{"formula": "tetragonal (P42/nmc) HfO2 with Eu on 18.8% of the cation sites and compensating vacancies on 4.69% of the O sites", "case": "stress-free, one quasi-random Hf26Eu6O61 cell", "xc": "r²SCAN+rVV10", "remark": "this method missed its lab check; the tetragonal cell is distorted, and is tetragonal only on average; the atoms moved further after the cell was relaxed, which leaves some stress; nearer to cubic than to tetragonal", "mean static relative permittivity at constant strain": 25.3, "minimum principal static dielectric constant (clamped, constant strain)": 22.9, "intermediate principal low-frequency dielectric constant at constant strain, ionic plus electronic": 25.7, "largest principal static dielectric constant at fixed strain": 27.5}
{"formula": "wurtzite zinc oxide", "case": "Ag(Zn)-Va(O), in its lowest form at each charge", "xc": "r2SCAN", "remark": "not checked against measurements", "defect relaxation volume in charge state +1 at EF = E_VBM [Å3]": 9.1, "relaxation volume for q = +1, EF at the CBM [Å3]": 10.7, "dΔE_f/dε for (001) in-plane biaxial strain (positive in tension), q = +1, εF = 0 at the VBM [meV/%]": -89, "minimum ∂E_form/∂ε over orientations, uniaxial tension along [100] with lateral relaxation, charge state +1, Fermi level at Ev [meV/%]": -37, "strain coefficient of the formation energy (tension positive) for uniaxial loading along [100] with free lateral relaxation, most positive over orientations, charge +1, Fermi level at EV [meV/%]": -16}
{"formula": "InGaZnO4 (IGZO)", "sg": "P2/m, monoclinic", "case": "Au(Ga), Ga and Zn ordered in rows, charge -1, spin 1/2, about Cs symmetry, nucleus: Ga with 5 O at 1.91 to 1.97 Å, 3.12 Å from the atom with the most spin", "xc": "r²SCAN on HSE06 geometries", "remark": "the isotropic part lacks core polarization; in a test radical the isotropic part was over 25% off the all-electron value", "A_iso(⁶⁹Ga) [MHz]": -26.0, "axial hyperfine coupling constant b of ⁶⁹Ga (with A∥ = a + 2b) [MHz]": 0.62}
{"formula": "bare Mo(110)", "case": "band of the bend of NH bonded to C and two Mo (the 2nd highest in wavenumber of 3 such; one mode per cell) at the reacting site after the step aniline → NHPh* + H* (aniline dissociates at a bond to H), 1.1 nm² cell", "xc": "rev-vdW-DF2", "remark": "such values missed their lab check in r2SCAN+rVV10; the product may have lower forms", "vibrational frequency in the harmonic approximation [1/cm]": 746}
{"formula": "HfO2 (hafnium oxide)", "sg": "Pca21, orthorhombic", "case": "Mg(Hf)-Ti(Hf), charge -1, spin 1/2, about C1 symmetry, nucleus: O with 3 Hf at 2.03 to 2.22 Å, 2.58 Å from the atom with the most spin", "xc": "HSE06", "remark": "this charge is never the stable one; the electron may be partly the host's own", "site-projected net spin of p character (PAW sphere) [electrons]": 0.063}
{"formula": "amorphous Ga-Zn oxide (Ga:Zn = 5:1)", "case": "O atom (bonded to 2 Ga and 1 Zn; 2.92 Å from the defect) at interstitial H (charge -1; as H on metal; nearest metals Ga at 1.5 Å, Zn at 2.0 Å, Ga at 3.0 Å, Ga at 3.3 Å and Ga at 3.3 Å)", "xc": "r2SCAN", "remark": "such values missed their lab check; a learned potential made the glass; usually not the lowest form at this charge; includes a lasting rearrangement of the glass", "¹⁷O QCC (C_Q) [MHz]": -5.64, "quadrupolar asymmetry parameter ηQ": 0.85}
{"formula": "arsenic diffusion in bulk face-centered cubic rhodium", "xc": "r2SCAN", "remark": "this method missed its lab check", "energy of As in the substitutional position above its ground-state configuration there [eV]": 0.00, "energy of the As–vacancy pair on the Rh lattice sites above the As ground-state configuration there [eV]": 1.42}
{"formula": "shorted metal-ferroelectric-metal structure of Pca2_1 Hf0.5Zr0.5O2(001) with O-terminated RuO2(100) as top and bottom electrodes", "case": "8 cation planes thick, ordered alloy, rutile RuO2 strained to fit the film, abrupt single-domain model, polarization counted from cubic fluorite, with 1/2 O removed and 1/2 F added for each outermost cation at its top interface, polarized toward the top interface, at the interface that the polarization points toward", "xc": "r²SCAN+rVV10", "remark": "not checked against measurements; an electrode reconstructed; the film reconstructed here", "distance between the film's outermost cation plane and the first electrode plane [Å]": 1.33, "corrugation of the electrode plane nearest the film [Å]": 0.42, "Bader charge per unit area of the electrode half nearer the interface [e/nm²]": -3.89, "average net Bader charge of the outermost F in the film [e]": -0.74, "average net Bader charge of the outermost O in the film [e]": -1.20, "Δz_max of the film's F beyond its outermost cations [Å]": 1.27}
{"formula": "β-Si3N4(0001) with surface densities of 6.0 nm⁻² for OH and 6.0 nm⁻² for NH", "case": "band of the bend of OH bonded to Si (mixed with the antisymmetric Si-N stretch of NH bonded to two Si; Si-O stretch of OH bonded to Si; the higher in wavenumber of 2 such; one mode per cell) at the reacting site after the step O-H* + HfCl4 → O-HfCl3* + HCl, 1.5 nm² cell", "xc": "rev-vdW-DF2", "remark": "such values missed their lab check in r2SCAN+rVV10; the product may have lower forms", "vibrational frequency in the harmonic approximation [1/cm]": 962}
{"formula": "monolayer MoS2, with one top S in 16 missing", "case": "etch step XeF2(g) → F (held as an anion, near the surface but with no covalent bond to it) + F (on 3 Mo) + Xe (near the surface, with no covalent bond to it) (XeF2 breaking its Xe-F bond), 1.40 nm² cell", "xc": "r²SCAN+rVV10", "remark": "its k-points omit Γ, so the gap may be too wide", "energy of the highest occupied state of the initial slab, referenced to vacuum [eV]": -6.06, "vacuum-referenced lowest unoccupied eigenvalue of the slab prior to the step [eV]": -4.84}
{"formula": "α-cristobalite SiO2 (101) with a trimethylsiloxy grafting density of 2.4 nm⁻² and a surface OH density of 2.4 nm⁻²", "case": "surface Si atom (bonded to H, O and 2 C, and to B of the adsorbate; 1.5 Å below the adsorbate-free surface's top heavy atom) beside reacted BH3 (turned into CH6B (with CH3 from the slab, on Si)), coverage 0.61 per nm²", "xc": "HSE06 ΔSCF on r²SCAN+rVV10 geometries", "remark": "its lab check passed, but had no case like this; one of several forms of this termination; other products may be lower", "Si 2p3/2 core-level binding energy (CLBE, from the surface's pre-adsorption vacuum level, aligned to one measured peak) [eV]": 106.91, "EB(Si 2p3/2) − EB(substrate Si 2p3/2) [eV]": -0.96}
{"formula": "β-silicon carbide", "case": "Au(Si), in its lowest form at each charge", "xc": "DD-r²SCAN", "remark": "the spin is unsure; not checked against measurements", "lowest principal value of the elastic dipole tensor for q = -1, EF = E_VBM (positive = expansive) [eV]": 11.1, "intermediate principal value of the force dipole tensor (elastic dipole, positive for dilation of the crystal) in the -1 charge state, EF at the valence band top [eV]": 11.1, "maximum eigenvalue of the elastic dipole tensor Pij for q = -1 and EF = E_VBM (positive = expansive) [eV]": 19.2}
{"formula": "rutile (titanium dioxide)", "case": "Va(Ti), net spin 2 μB at charge 0 and 1 μB at charge -1", "xc": "HSE06", "remark": "one charge is never the lowest (negative U); depends on the cell's size; such values missed their lab check", "reorganisation energy λ for q = -1, starting at the q = 0 equilibrium geometry [eV]": 1.70}
{"formula": "w-aluminum nitride", "case": "Li(Al)-Zn(Al), in its lowest form at each charge", "xc": "DD-r²SCAN", "remark": "the spin is unsure; not checked against measurements", "relaxation volume of the defect with charge 0 [Å3]": 8.3, "dE_f/dε for biaxial strain in the (001) plane, tension positive, q = 0 [meV/%]": -208, "lowest slope of formation energy vs. tensile strain among defect orientations, uniaxial stress along [100], charge 0 [meV/%]": -74, "dE_f/dε for uniaxial stress ∥ [100] (ε > 0 in tension, q = 0, max. over orientations) [meV/%]": -73}
{"formula": "solid Fe(C11H16O2)(CO)3 (C11H16O2 has SMILES CC(C)(C)C(=O)OC1=CC=CCC1)", "case": "molecular crystal, space group P21/c, 4 formula units per primitive cell", "xc": "r²SCAN+rVV10//rev-vdW-DF2", "remark": "the same calculation in rev-vdW-DF2 missed its lab check on differences between like compounds", "magnitude of the static lattice energy (vibrations neglected) [kJ/mol]": 119.8, "estimated sublimation enthalpy ΔH_sub at 298 K (static ΔE_sub − 2RT) [kJ/mol]": 114.9}
{"formula": "clean buckled-dimer Ge(100)-p(2×2)", "case": "reaction BCl3 → BCl2* + Cl* (dissociative adsorption), 1.28 nm² cell", "xc": "RPBE//r²SCAN+rVV10", "remark": "r2SCAN+rVV10 missed its lab check on barriers; a barrierless path may exist", "barrier height referenced to the adsorbed state [eV]": -0.02, "apparent barrier referenced to separated reactants [eV]": -0.06, "reverse reaction barrier [eV]": 0.39}
{"formula": "gas-phase dissociative electron attachment e⁻ + ZrPh(OMe)3 → ZrPh(OMe)2⁻ + OCH3", "xc": "PBE0-D3(BJ)//ωB97X-D3(BJ)", "remark": "not checked against measurements; a ground state's spin is unsure", "thermochemical onset at 0 K [eV]": 4.49}
{"formula": "gas-phase dissociative ionization e⁻ + Hf(OMe)4(OMe2) → Hf(OMe)4⁺ + Me2O + 2 e⁻", "xc": "B2GP-PLYP-D3(BJ)//ωB97X-D3(BJ)", "remark": "not checked against measurements", "thermochemical onset at 0 K [eV]": 9.70}
{"formula": "CH2NHC adsorbed on Co/Si-terminated CoSi2(110)", "xc": "rev-vdW-DF2", "closest C(ads)–Si(surf) contact [Å]": 1.85, "closest C(ads)–Co(surf) contact [Å]": 1.86, "longest intra-adsorbate C-N bond length [Å]": 1.47, "internal N-H bond length of the adsorbate [Å]": 1.03, "internal C-H bond length of the adsorbate [Å]": 1.10}
{"formula": "gaseous GaH3(C2H4)", "case": "name: (ethylene)trihydridogallium", "xc": "binary-encounter-Bethe (BEB) theory on G0W0 levels//ωB97X-D3(BJ)", "remark": "not checked against measurements", "total ionization cross section at an incident electron energy of 12 eV [Å²]": 0.430, "total ionization cross section at an incident electron energy of 15 eV [Å²]": 1.60, "total ionization cross section at an incident electron energy of 20 eV [Å²]": 3.84, "total ionization cross section at an incident electron energy of 30 eV [Å²]": 7.02, "total ionization cross section at an incident electron energy of 50 eV [Å²]": 9.50, "total ionization cross section at an incident electron energy of 70 eV [Å²]": 9.95}
{"formula": "anatase TiO2 supercell of 16 formula units with 1 Zn and 2 Ta substituting for Ti", "case": "lowest arrangement found, stress-free, space group P-4m2, the ideal anatase cell's axes a ≤ b", "xc": "r²SCAN+rVV10", "remark": "this method missed its lab check", "soft-mode frequency (E ∥ a) [1/cm]": 102, "soft-mode frequency (E ∥ b) [1/cm]": 102, "polar soft-mode frequency ωSM along c [1/cm]": 325, "a-axis soft-mode contribution normalized to the a-axis ionic dielectric constant": 0.10, "soft-mode dielectric strength normalised to the sum over all polar phonons (E ∥ b)": 0.10, "fractional soft-mode contribution to ε_ion along c": 0.34}
{"formula": "clean GaAs(111)A-(2×2) surface", "case": "reaction AsH2C(CH3)3(g) → AsHC(CH3)3* + H* (dissociative adsorption; AsHC(CH3)3 goes to the Ga atom and H to the As atom) at two bonded surface atoms (bare Ga and bare As), 1.66 nm² cell", "xc": "ωB97M-V//r²SCAN+rVV10", "remark": "not checked against measurements", "adsorption energy before reaction (negative if bound) [eV]": -0.76, "reaction energy relative to the separated reactants [eV]": -0.62}
{"formula": "shorted MFM stack of RuAl(110)/o-Hf0.5Zr0.5O2(001) (Pca21)/RuAl(110)", "case": "8 cation planes thick, ordered alloy, CsCl-type RuAl strained to fit the film, abrupt single-domain model, polarization counted from cubic fluorite, with 1/2 F added for each outermost cation at its top interface, polarized toward the top interface, at the interface that the polarization points away from", "xc": "r²SCAN+rVV10", "remark": "not checked against measurements", "Zr(film)–Al(electrode) contacts per unit interface area [per nm²]": 2.5, "smallest interatomic separation between film-side Zr and electrode-side Al [Å]": 2.95, "interatomic distance averaged over Zr(film)···Al(electrode) contacts [Å]": 2.98, "Hf(film)–Al(electrode) contacts per unit interface area [per nm²]": 5.0, "smallest interatomic separation between film-side Hf and electrode-side Al [Å]": 3.07, "interatomic distance averaged over Hf(film)···Al(electrode) contacts [Å]": 3.24}
{"formula": "A-lanthanum oxide", "case": "Hf(La)-Y(La), charge +1, on the O site with 4 La at 2.37 to 2.45 Å, atom: O with 1 Hf at 2.16 Å, 1 Y at 2.54 Å and 3 La at 2.62 to 3.00 Å, 2.2 Å from the defect", "xc": "PBEsol ΔSCF on r²SCAN geometries", "remark": "such values missed their lab check", "O 1s binding energy shift with respect to the corresponding site in the pristine bulk [eV]": 0.48, "O 1s core-level binding energy shift relative to the average over O sites in the perfect crystal [eV]": 0.23}
{"formula": "α-Al2O3", "sg": "R-3c", "case": "Rh on Al's site, charge +2, spin 1, about C1 symmetry, nucleus: O with 4 Al at 1.85 to 2.02 Å, 3.48 Å from the atom with the most spin, mean of 2 alike", "xc": "r²SCAN on HSE06 geometries", "e²qQ/h for ¹⁷O [MHz]": 1.91, "atomic spin population (Voronoi partitioning) [electrons]": 0.026}
{"formula": "a-InGaZnO (In:Ga:Zn = 1:3:6)", "case": "O atom (neighbours Ga at 1.82 Å (which has 4 O), Ga at 1.95 Å (5 O), In at 2.12 Å (6 O)), defect-free, quenched sample 6, 1 eV broadening, energy scale calibrated to ZnO's measured peak", "xc": "r²SCAN with half a core hole", "remark": "not checked against measurements; a learned potential made the glass", "oxygen K-edge photoabsorption cross section at peak 1 of 3 [Mb]": 1.11, "O K-edge absorption cross section at the 2nd of 3 peaks [Mb]": 1.12, "absolute height of the 3rd of 3 oxygen K-edge absorption peaks [Mb]": 0.54}
{"formula": "gas-phase protolysis RhCp(CO)2 + CH3C(O)OH → Rh(CH3C(O)O)(CO)2 + CpH", "xc": "PBE0-D3(BJ)//ωB97X-D3(BJ)", "remark": "the same calculation in ωB97M-V missed its lab check on transition metals' reaction enthalpies", "ΔH of reaction at 298 K [kJ/mol]": 65.0}
{"formula": "amorphous In-Ga oxide (In:Ga = 3:1)", "case": "In atom (bonded to 5 O; 3.80 Å from the defect) at an O vacancy holding one H (charge +1; as H on metal; the missing O was bonded to 4 In; nearest metals In at 2.2 Å, In at 2.3 Å, In at 2.3 Å, In at 2.4 Å and In at 3.6 Å)", "xc": "HSE06 on r²SCAN geometries", "remark": "such values missed their lab check, which had only other elements; a learned potential made the glass", "C_Q (e²qQ/h) of ¹¹⁵In [MHz]": -300}
{"formula": "MgZnO2:Sb (Pmc2₁, No. 26) with Sb substituting for 3.12% of the Zn (6.6×10²⁰ cm⁻³)", "case": "ordered alloy, periodic array of neutral dopants, at the undoped r2SCAN lattice, site symmetry m, no spin-orbit coupling", "xc": "LAK on r²SCAN geometries", "remark": "not checked against measurements; another form is close in energy, and other methods may prefer it", "doping shift ΔEv of the lowest-energy component of the split VB edge [eV]": -0.076, "spectral weight w of the lowest-lying state split from the VB edge [%]": 34, "energy shift upon doping of the second-lowest component of the split valence band maximum [eV]": 0.031, "second-lowest-sublevel spectral weight of the split valence band edge Ev [%]": 57}
{"formula": "reaction Mo(N(CH3)2)4* + H* → Mo(N(CH3)2)3* + HN(CH3)2* on Si-terminated tetragonal MoSi2(112) precovered with 4.8 H per nm²", "case": "1.65 nm² cell", "xc": "harmonic transition-state theory on optB88-vdW//rev-vdW-DF2", "remark": "the same calculation in rev-vdW-DF2 missed its lab check on clean surfaces' barriers; the barrier may be too low, as DFT didn't follow the whole path; DFT didn't follow the whole path; may be too fast, as any rise to the separated fragments isn't counted", "log10 of the forward rate constant in s⁻¹ at 200 °C, per site at unit coverages": -2.8, "log10 of the forward rate constant in s⁻¹ at 300 °C, per site at unit coverages": 0.0, "log10 of the forward rate constant in s⁻¹ at 400 °C, per site at unit coverages": 1.9}
{"formula": "Si(001)-(2×1):H surface (termination intact outside the sites involved)", "case": "band of the scissor of GeH2 bonded to two Ge (one mode per cell) at the reacting site after the step Ge2H6(g) → Ge2H5* + H* (at the two atoms of one dimer (bare Ge and bare Ge)), 2.4 nm² cell", "xc": "rev-vdW-DF2", "remark": "the product may have lower forms", "vibrational frequency in the harmonic approximation [1/cm]": 828}
{"formula": "β-gallium oxide", "sg": "C2/m, monoclinic", "case": "Mo(Ga), charge +1, spin 1, on the Ga site with 6 O at a mean 2.00 Å, about C1 symmetry, nucleus: Ga with 6 O at 1.92 to 2.13 Å, 3.16 Å from the atom with the most spin", "xc": "PBEsol on HSE06 geometries", "remark": "the isotropic part lacks core polarization", "A_iso(⁶⁹Ga) [MHz]": 83.9, "axial hyperfine coupling constant b of ⁶⁹Ga (with A∥ = a + 2b) [MHz]": 1.38}